Simulation summary

Compound	Case	Method	Remark	Quadrupole coupling C_Q of ¹⁷O [MHz]	Field-gradient asymmetry η
non-crystalline In-Zn oxide of metal composition In:Zn = 2:1	O atom (bonded to 3 In and 1 Zn; 2.71 Å from the defect) at an O vacancy holding two H (charge +2; as one H on metal and a hydroxyl; the missing O was bonded to 4 In; nearest metals In at 1.9 Å, In at 2.0 Å, In at 2.4 Å, In at 2.6 Å and In at 3.3 Å)	r2SCAN meta-GGA	such values missed their lab check; a learned potential made the glass; includes a lasting rearrangement of the glass	1.71	0.65